Q: What does r²SCAN give for BeCd₂O₃ (space group No. 36)?
A: The mean Bader charge (Cd) is 1.22 e, the mean Bader charge (Be) is 1.76 e and the mean Bader charge (O) is -1.40 e.

Task: estimate the r2SCAN+rVV10 result for Ba2Pd4Bi3Sb (space group P-4m2).
Answer: wavelength (dip in reflectance) 500 nm and reflectance (dip in reflectance) 26 %

Task: estimate the r²SCAN result for RhFe₂Zr₈ (space group No. 12).
Answer: energy of formation -0.1 eV/atom

Q: What does r²SCAN give for Ir₃Hf₅ (space group No. 193)?
A: The interband ε2 (3 eV) is 17 and the interband ε2 (5 eV) is 10.

Q: What does r2SCAN+U give for AlMnCoO₄ (space group No. 91)?
A: The gap slope with pressure is 0.4 meV/GPa, the calculated gap slope with log volume is -0.08 eV, the calculated least direct gap slope with log volume is 0.11 eV, the log moment slope with log volume is 0.73 and the hydrostatic bulk modulus is 199 GPa.

Task: estimate the r²SCAN result for Na₂CsSi₁₇ (space group No. 227).
Answer: field gradient Vzz (Cs) 0.00 ×10²¹ V/m², field gradient Vzz (Na) -0.22 ×10²¹ V/m², field gradient's asymmetry (Na) 0.00, quadrupole coupling size (Na) 0.550 MHz and highest NQR line (Na) 0.275 MHz

Task: estimate the r²SCAN result for RuYLa₂ (space group No. 62).
Answer: nearest neighbours (La–Ru) 2.80 Å and nearest neighbours (Y–Ru) 2.85 Å

Task: estimate the r²SCAN result for Re₃Pr₂Si₅ (space group No. 128).
Answer: volume 17 Å³/atom

Task: estimate the r²SCAN result for W₂CuTmO₈ (space group No. 13).
Answer: nearest neighbours (W–O) 1.79 Å, nearest neighbours (Cu–O) 2.05 Å and nearest neighbours (Tm–O) 2.18 Å

Task: estimate the r²SCAN result for GaY₆Si₂ (space group No. 71).
Answer: electrons per atom (filled shells, Y 4d) 2.0, band centre from the Fermi level (filled shells, Y 4d) -1.57 eV, electrons per atom (filled shells, Ga 4s) 1.2, band centre from the Fermi level (filled shells, Ga 4s) -6.16 eV, electrons per atom (filled shells, Ga 4p) 2.6 and band centre from the Fermi level (filled shells, Ga 4p) -1.66 eV

Q: What does r²SCAN give for Sc4PtGeO (space group Cmcm)?
A: The absorption of a small sphere in water (400 to 700 nm) is 16 μm²/μm³ and the absorption of a small sphere in water (700 to 1350 nm) is 6.0 μm²/μm³.

Task: estimate the r2SCAN+rVV10 result for Tl6O2Se (space group P31m).
Answer: energy of formation -0.6 eV/atom